{"formula": "reaction CoCl* → Co* + Cl* on Co/Si-terminated CoSi(100) precovered with 15.4 Si per nm²", "case": "simulation cell of 1.17 nm² in the surface plane", "xc": "RPBE//rev-vdW-DF2", "remark": "this method puts whole depositions too far uphill; the surface itself rearranges; the layer rearranges into a higher form than its reference, and a lower one may exist", "reaction energy (each species adsorbed separately) [eV]": -1.22}
{"formula": "dissociative ionization of gaseous IrCl2Br2 into IrClBr2 + Cl⁺ + 2 e⁻ by electron impact", "xc": "r2SCAN-D4//ωB97X-D3(BJ)", "remark": "not checked against measurements; a ground state's spin is unsure", "thermochemical threshold energy at 0 K [eV]": 15.46}
{"formula": "InGaZnO4 (amorphous, low density, 5.53 g/cm³)", "case": "O atom (bonded to 1 Ga and 2 Zn; 2.78 Å from the defect) at an O vacancy holding two H (charge +2; as one H on metal and a hydroxyl; the missing O was bonded to 2 In, 1 Ga and 1 Zn; nearest metals Ga at 1.7 Å, Zn at 2.0 Å, In at 2.6 Å, In at 2.9 Å and Ga at 3.1 Å)", "xc": "r2SCAN", "remark": "not checked against measurements; a learned potential made the glass; without the cell's charged background, about 0.2 eV higher per unit of positive charge; with the core hole its sign may differ", "initial-state O 1s binding-energy shift (relative to its element's mean in the defect-free film) [eV]": -0.46, "initial-state O 1s binding-energy shift (relative to the same atom without the defect) [eV]": 0.10}
{"formula": "a-InGaO (In:Ga = 3:1)", "case": "O atom (bonded to 2 In and 1 Ga at 1.92 to 2.11 Å), melt-quench model no. 4, without defects", "xc": "HSE06 on r2SCAN geometries", "remark": "such values missed their lab check; a learned potential made the glass", "quadrupole coupling C_Q of ¹⁷O [MHz]": 4.73}